At the r2SCAN level, an oxygen interstitial in Mg3Si2 (P4/mbm) (remark: sensitive to the k-mesh) shows an O binding energy (one added atom) of 4.42 eV.

At the r2SCAN level, interstitial O in Hf5N2 (C2/c) shows an O binding energy (one added atom) of 5.31 eV, an excess volume of the cell with one added O atom over the pristine cell of -0.2 Å3 and a total magnetic moment of the cell with one extra O atom relative to the pristine cell of 0.00 μ_B.

At the revTPSS level, an oxygen interstitial in Sc4SiS3 (I4/mmm) shows an O binding energy (one added atom) of 2.63 eV, an excess volume of the cell with one added O atom over the pristine cell of 9.2 Å3 and a total magnetic moment of the cell with one extra O atom relative to the pristine cell of 0.00 μ_B.

At the r2SCAN level, interstitial O in Ti5VC4 (C2/m) shows an O binding energy (one added atom) of 6.37 eV, an excess volume of the cell with one added O atom over the pristine cell of -0.1 Å3 and a total magnetic moment of the cell with one extra O atom relative to the pristine cell of 0.00 μ_B.

At the r2SCAN level, an oxygen interstitial in Nb10C7 (C2/m) shows an O binding energy (one added atom) of 3.53 eV, an excess volume of the cell with one added O atom over the pristine cell of 0.7 Å3 and a total magnetic moment of the cell with one extra O atom relative to the pristine cell of 0.00 μ_B.

According to r2SCAN, interstitial O in Sc4SeS3 (Cmmm) has an O binding energy (one added atom) of 3.29 eV, an excess volume of the cell with one added O atom over the pristine cell of 15.0 Å3 and a total magnetic moment of the cell with one extra O atom relative to the pristine cell of 0.00 μ_B.

At the MS2 level, an oxygen interstitial in PdMg4Y (Pmma) shows an O binding energy (one added atom) of 5.06 eV, an excess volume of the cell with one added O atom over the pristine cell of 4.0 Å3 and a total magnetic moment of the cell with one extra O atom relative to the pristine cell of 0.00 μ_B.

At the r2SCAN level, an oxygen interstitial in Al2NbTi3 (P-3m1) shows an O binding energy (one added atom) of 4.33 eV and an excess volume of the cell with one added O atom over the pristine cell of 6.0 Å3.

According to r2SCAN, an oxygen interstitial in GaZr4C2 (Cmcm) has an O binding energy (one added atom) of 4.64 eV, an excess volume of the cell with one added O atom over the pristine cell of 7.5 Å3 and a total magnetic moment of the cell with one extra O atom relative to the pristine cell of 0.00 μ_B.

According to r2SCAN, an oxygen interstitial in Fe5GeB2 (I4/mcm) has an O binding energy (one added atom) of 0.37 eV, an excess volume of the cell with one added O atom over the pristine cell of 9.0 Å3 and a total magnetic moment of the cell with one extra O atom relative to the pristine cell of 1.18 μ_B.

According to r2SCAN, an oxygen interstitial in NbAsTe (Immm) has an O binding energy (one added atom) of 1.45 eV, an excess volume of the cell with one added O atom over the pristine cell of 13.8 Å3 and a total magnetic moment of the cell with one extra O atom relative to the pristine cell of 0.00 μ_B.

At the r2SCAN level, an oxygen interstitial in Nb2Ti3B6 (Cmmm) shows an O binding energy (one added atom) of 1.57 eV, an excess volume of the cell with one added O atom over the pristine cell of 8.8 Å3 and a total magnetic moment of the cell with one extra O atom relative to the pristine cell of 0.00 μ_B.

According to r2SCAN, interstitial O in EuMgPd (Pnma) has an O binding energy (one added atom) of 4.22 eV, an excess volume of the cell with one added O atom over the pristine cell of 7.6 Å3 and a total magnetic moment of the cell with one extra O atom relative to the pristine cell of -0.56 μ_B.

According to r2SCAN+U, an oxygen self-interstitial in CoO2 (C2/m) has an O binding energy (one added atom) of -1.17 eV, an excess volume of the cell with one added O atom over the pristine cell of 9.1 Å3, a total magnetic moment of the cell with one extra O atom relative to the pristine cell of 0.00 μ_B and an abs(ΔV) for one added O atom of 9.12 Å3.

At the r2SCAN level, an oxygen interstitial in A15 Nb3Si shows an O binding energy (one added atom) of 2.60 eV, an excess volume of the cell with one added O atom over the pristine cell of 12.3 Å3 and a total magnetic moment of the cell with one extra O atom relative to the pristine cell of 0.00 μ_B.

According to r2SCAN, an oxygen interstitial in Hf5Si4 (P4_12_12) has an O binding energy (one added atom) of 3.38 eV, an excess volume of the cell with one added O atom over the pristine cell of 8.3 Å3 and a total magnetic moment of the cell with one extra O atom relative to the pristine cell of 0.00 μ_B.

At the r2SCAN level, an oxygen self-interstitial in Sr6ZnHfB6O18 (R-3) shows an O binding energy (one added atom) of -1.00 eV, an excess volume of the cell with one added O atom over the pristine cell of 17.6 Å3 and a total magnetic moment of the cell with one extra O atom relative to the pristine cell of 0.00 μ_B.

At the r2SCAN level, an oxygen interstitial in ZnSc2N (Cmcm) shows an O binding energy (one added atom) of 5.39 eV, an excess volume of the cell with one added O atom over the pristine cell of 2.5 Å3 and a total magnetic moment of the cell with one extra O atom relative to the pristine cell of 0.00 μ_B.

According to PBEsol, an oxygen interstitial in La8Ge5Bi (I-4) has an O binding energy (one added atom) of 4.36 eV, an excess volume of the cell with one added O atom over the pristine cell of 18.4 Å3 and a total magnetic moment of the cell with one extra O atom relative to the pristine cell of 0.00 μ_B.

At the r2SCAN level, interstitial O in Ni2Sn (P63/mmc) shows an O binding energy (one added atom) of 0.12 eV, an excess volume of the cell with one added O atom over the pristine cell of 12.5 Å3 and a total magnetic moment of the cell with one extra O atom relative to the pristine cell of 0.98 μ_B.

According to r2SCAN+rVV10, an oxygen interstitial in CdHg3Te4 (P-43m) (remark: for that concentration alone) has an O binding energy (one added atom) of 0.36 eV.

According to r2SCAN, an oxygen interstitial in Sn6PbLa3 (Cmmm) has an O binding energy (one added atom) of 3.23 eV, an excess volume of the cell with one added O atom over the pristine cell of 8.7 Å3 and a total magnetic moment of the cell with one extra O atom relative to the pristine cell of 0.00 μ_B.

According to r2SCAN, an oxygen interstitial in W7Ti (Im-3m) has an O binding energy (one added atom) of 1.03 eV, an excess volume of the cell with one added O atom over the pristine cell of 8.0 Å3 and a total magnetic moment of the cell with one extra O atom relative to the pristine cell of 0.00 μ_B.

According to r2SCAN+rVV10, an oxygen interstitial in SmCsSiS4 (P2_12_12_1) (remark: with the framework broken) has an O binding energy (one added atom) of 1.35 eV.